According to PBE, Mg3Ru2 (space group P4132, no. 213) has a density of states N(E) averaged over approximately EF ± 0.4 eV of 0.510 states/eV per atom. According to LDA (VWN), V2CrTa3C6 (space group P-6, no. 174) has a density of states N(E) averaged over approximately EF ± 0.4 eV of 0.537 states/eV per atom. According to PBEsol, TiNbW2S4Se4 (space group P-6m2, no. 187) has a density of states N(E) averaged over approximately EF ± 0.4 eV of 0.414 states/eV per atom. At the MS2 level, AlRe3 (space group Fm-3m, no. 225) shows a density of states N(E) averaged over approximately EF ± 0.4 eV of 0.681 states/eV per atom. According to PBE, the S(B) defect in dinickel boride (space group I4/mcm, no. 140) (25% S doping) has a density of states N(E) averaged over approximately EF ± 0.4 eV of 0.493 states/eV per atom. According to PBEsol, Ti2Ru3Al3 (space group P-4m2, no. 115) has a density of states N(E) averaged over approximately EF ± 0.4 eV of 0.609 states/eV per atom. According to r2SCAN, CaF2-type nickel disilicide has a density of states N(E) averaged over approximately EF ± 0.4 eV of 0.259 states/eV per atom. According to PBEsol, a neutral H vacancy (site 2 of 2) in CsSrGa4H4 (space group P2/m) (40-atom cell) has a density of states N(E) averaged over approximately EF ± 0.4 eV of 0.175 states/eV per atom. At the PBEsol level, the Lu(Th) defect in ThTiB4 (space group Cmmm, no. 65) (substituted fraction x = 1/4) shows a density of states N(E) averaged over approximately EF ± 0.4 eV of 0.359 states/eV per atom. At the PBEsol level, the neutral v(Y) defect in B2 YRh (cell size N_atoms = 32) shows a density of states N(E) averaged over approximately EF ± 0.4 eV of 0.448 states/eV per atom. At the PBEsol level, iron thioindate (space group Fd-3m, no. 227) shows a density of states N(E) averaged over approximately EF ± 0.4 eV of 0.393 states/eV per atom, a spin polarisation near the Fermi level of -96.43 % and a highest spin magnetic moment among all atomic sites of 3.252 μ_B. At the LDA level, LiAlPI (space group R3m, no. 160) shows a density of states N(E) averaged over approximately EF ± 0.4 eV of 0.213 states/eV per atom.